Simulation summary

r2SCAN meta-GGA predicts that orthorhombic Mo4N3 (Imm2) has a bare intraband plasma frequency ħω_p of 4.24 eV, a lowest principal unscreened plasma frequency of 3.10 eV, an energy of the lowest plasmon mode of 13.41 eV, a fraction of incident sunlight absorbed by an opaque specimen of 41 %, a T_vis of a 10 nm film of 18 % and a width of the photon-energy range with hyperbolic dispersion of 0.00 eV.
r2SCAN meta-GGA predicts that tetragonal MoTa4C4 (I4/m) has a bare intraband plasma frequency ħω_p of 4.02 eV, a lowest principal unscreened plasma frequency of 3.37 eV, an energy of the lowest plasmon mode of 23.78 eV, a fraction of incident sunlight absorbed by an opaque specimen of 43 %, a T_vis of a 10 nm film of 21 % and a width of the photon-energy range with hyperbolic dispersion of 0.00 eV.
r2SCAN meta-GGA predicts that tetragonal Al8Au4BaSi (I4/mmm) has a bare intraband plasma frequency ħω_p of 4.04 eV, a lowest principal unscreened plasma frequency of 2.35 eV, an energy of the lowest plasmon mode of 14.34 eV, a negative of the ratio of the real to the imaginary part of the permittivity at 633 nm of 0.01, a fraction of incident sunlight absorbed by an opaque specimen of 40 % and a T_vis of a 10 nm film of 40 %.
r2SCAN meta-GGA gives tetragonal IrRhNbTa (I-4m2) a bare intraband plasma frequency ħω_p of 6.93 eV, a lowest principal unscreened plasma frequency of 5.71 eV, an energy of the lowest plasmon mode of 13.35 eV, a fraction of incident sunlight absorbed by an opaque specimen of 36 %, a T_vis of a 10 nm film of 13 % and a width of the photon-energy range with hyperbolic dispersion of 0.00 eV.
r2SCAN meta-GGA predicts that tetragonal Al2CuCr (P4/mmm) has a bare intraband plasma frequency ħω_p of 4.16 eV, a lowest principal unscreened plasma frequency of 4.10 eV, an energy of the lowest plasmon mode of 17.25 eV, a fraction of incident sunlight absorbed by an opaque specimen of 43 %, a T_vis of a 10 nm film of 19 % and a width of the photon-energy range with hyperbolic dispersion of 0.00 eV.
r2SCAN meta-GGA gives monoclinic Nb2Y2C3 (C2/m) a bare intraband plasma frequency ħω_p of 3.15 eV, a lowest principal unscreened plasma frequency of 2.03 eV, an energy of the lowest plasmon mode of 16.46 eV, a fraction of incident sunlight absorbed by an opaque specimen of 52 %, a T_vis of a 10 nm film of 35 % and a width of the photon-energy range with hyperbolic dispersion of 0.05 eV.
r2SCAN meta-GGA gives monoclinic Al3GaAg4 (C2/m) a bare intraband plasma frequency ħω_p of 7.57 eV, a lowest principal unscreened plasma frequency of 6.47 eV, an energy of the lowest plasmon mode of 12.41 eV, a negative of the ratio of the real to the imaginary part of the permittivity at 633 nm of 0.94, a fraction of incident sunlight absorbed by an opaque specimen of 20 % and a T_vis of a 10 nm film of 21 %.
r2SCAN meta-GGA gives hexagonal InAgMg (P-6m2) a bare intraband plasma frequency ħω_p of 7.05 eV, a lowest principal unscreened plasma frequency of 6.52 eV, an energy of the lowest plasmon mode of 10.04 eV, a negative of the ratio of the real to the imaginary part of the permittivity at 633 nm of 0.65, a fraction of incident sunlight absorbed by an opaque specimen of 23 % and a T_vis of a 10 nm film of 13 %.
r2SCAN meta-GGA predicts that PtGe2 (P-1) has a bare intraband plasma frequency ħω_p of 4.53 eV, a lowest principal unscreened plasma frequency of 3.24 eV, an energy of the lowest plasmon mode of 18.39 eV, a fraction of incident sunlight absorbed by an opaque specimen of 43 %, a T_vis of a 10 nm film of 21 % and a width of the photon-energy range with hyperbolic dispersion of 0.00 eV.
r2SCAN meta-GGA predicts that hexagonal Sc4AuN3 (P63/mmc) has a bare intraband plasma frequency ħω_p of 3.22 eV, a lowest principal unscreened plasma frequency of 1.70 eV, an energy of the lowest plasmon mode of 12.72 eV, a negative of the ratio of the real to the imaginary part of the permittivity at 633 nm of 0.15, a fraction of incident sunlight absorbed by an opaque specimen of 55 % and a T_vis of a 10 nm film of 63 %.
r2SCAN meta-GGA gives hexagonal SnGa4Zn (P6/mmm) a bare intraband plasma frequency ħω_p of 8.96 eV, a lowest principal unscreened plasma frequency of 6.70 eV, an energy of the lowest plasmon mode of 13.40 eV, a negative of the ratio of the real to the imaginary part of the permittivity at 633 nm of 2.6, a fraction of incident sunlight absorbed by an opaque specimen of 10 % and a T_vis of a 10 nm film of 11 %.
r2SCAN meta-GGA gives orthorhombic Au2Pt2Ca5 (Cmce) a bare intraband plasma frequency ħω_p of 2.87 eV, a lowest principal unscreened plasma frequency of 2.79 eV, an energy of the lowest plasmon mode of 10.86 eV, a negative of the ratio of the real to the imaginary part of the permittivity at 633 nm of 0.39, a fraction of incident sunlight absorbed by an opaque specimen of 43 % and a T_vis of a 10 nm film of 40 %.
r2SCAN meta-GGA predicts that orthorhombic RuMgP (Pnma) has a bare intraband plasma frequency ħω_p of 3.70 eV, a lowest principal unscreened plasma frequency of 3.14 eV, an energy of the lowest plasmon mode of 20.72 eV, a fraction of incident sunlight absorbed by an opaque specimen of 52 %, a T_vis of a 10 nm film of 31 % and a width of the photon-energy range with hyperbolic dispersion of 0.00 eV.
r2SCAN meta-GGA gives Ca3Mg4Sn4 (Immm) a bare intraband plasma frequency ħω_p of 1.60 eV, a lowest principal unscreened plasma frequency of 0.87 eV, an energy of the lowest plasmon mode of 12.29 eV, a fraction of incident sunlight absorbed by an opaque specimen of 49 %, a T_vis of a 10 nm film of 11 % and a width of the photon-energy range with hyperbolic dispersion of 0.11 eV.
r2SCAN meta-GGA gives tetragonal RuV8 (I4/mmm) a bare intraband plasma frequency ħω_p of 5.83 eV, a lowest principal unscreened plasma frequency of 5.15 eV, an energy of the lowest plasmon mode of 10.67 eV, a fraction of incident sunlight absorbed by an opaque specimen of 36 %, a T_vis of a 10 nm film of 15 % and a width of the photon-energy range with hyperbolic dispersion of 0.00 eV.
r2SCAN meta-GGA gives Mg3Pd7P2 (Cmmm) a bare intraband plasma frequency ħω_p of 3.86 eV, a lowest principal unscreened plasma frequency of 3.67 eV, a negative of the ratio of the real to the imaginary part of the permittivity at 633 nm of 0.48, a fraction of incident sunlight absorbed by an opaque specimen of 35 %, a T_vis of a 10 nm film of 26 % and a width of the photon-energy range with hyperbolic dispersion of 0.00 eV.
r2SCAN meta-GGA gives orthorhombic Ir3Mg3Y2La (Amm2) a bare intraband plasma frequency ħω_p of 2.91 eV, a lowest principal unscreened plasma frequency of 2.73 eV, an energy of the lowest plasmon mode of 12.07 eV, a negative of the ratio of the real to the imaginary part of the permittivity at 633 nm of 0.05, a fraction of incident sunlight absorbed by an opaque specimen of 41 % and a T_vis of a 10 nm film of 21 %.
r2SCAN meta-GGA predicts that ZrAl2Ge2 (Cmcm) has a bare intraband plasma frequency ħω_p of 4.84 eV, a lowest principal unscreened plasma frequency of 3.32 eV, an energy of the lowest plasmon mode of 17.24 eV, a fraction of incident sunlight absorbed by an opaque specimen of 37 %, a T_vis of a 10 nm film of 11 % and a width of the photon-energy range with hyperbolic dispersion of 0.00 eV.
r2SCAN+rVV10 predicts that monoclinic SiBiP (Cc) has a bare intraband plasma frequency ħω_p of 5.09 eV, a lowest principal unscreened plasma frequency of 0.35 eV, an energy of the lowest plasmon mode of 16.43 eV, a fraction of incident sunlight absorbed by an opaque specimen of 51 %, a T_vis of a 10 nm film of 47 % and a width of the photon-energy range with hyperbolic dispersion of 1.33 eV.
r2SCAN meta-GGA predicts that orthorhombic RuZr3N (Cmcm) has a bare intraband plasma frequency ħω_p of 2.67 eV, a lowest principal unscreened plasma frequency of 1.73 eV, an energy of the lowest plasmon mode of 13.97 eV, a fraction of incident sunlight absorbed by an opaque specimen of 44 %, a T_vis of a 10 nm film of 25 % and a width of the photon-energy range with hyperbolic dispersion of 0.00 eV.
r2SCAN meta-GGA predicts that hexagonal AgCuLa2Si2 (P-6m2) has a bare intraband plasma frequency ħω_p of 2.08 eV, a lowest principal unscreened plasma frequency of 0.81 eV, an energy of the lowest plasmon mode of 13.06 eV, a fraction of incident sunlight absorbed by an opaque specimen of 51 %, a T_vis of a 10 nm film of 35 % and a width of the photon-energy range with hyperbolic dispersion of 0.04 eV.
r2SCAN+rVV10 gives rhombohedral Bi3Y8Te4Se (R-3m) a bare intraband plasma frequency ħω_p of 3.19 eV, a lowest principal unscreened plasma frequency of 3.11 eV, an energy of the lowest plasmon mode of 15.56 eV, a fraction of incident sunlight absorbed by an opaque specimen of 58 %, a T_vis of a 10 nm film of 51 % and a width of the photon-energy range with hyperbolic dispersion of 0.00 eV.
r2SCAN meta-GGA predicts that BaGaAl (P4/nmm) has a bare intraband plasma frequency ħω_p of 2.64 eV, a lowest principal unscreened plasma frequency of 0.98 eV, an energy of the lowest plasmon mode of 10.86 eV, a fraction of incident sunlight absorbed by an opaque specimen of 46 %, a T_vis of a 10 nm film of 19 % and a width of the photon-energy range with hyperbolic dispersion of 0.13 eV.
r2SCAN meta-GGA gives TaNb6Pd (I4/mmm) a bare intraband plasma frequency ħω_p of 4.76 eV, a lowest principal unscreened plasma frequency of 3.85 eV, an energy of the lowest plasmon mode of 12.14 eV, a negative of the ratio of the real to the imaginary part of the permittivity at 633 nm of 0.48, a fraction of incident sunlight absorbed by an opaque specimen of 29 % and a T_vis of a 10 nm film of 15 %.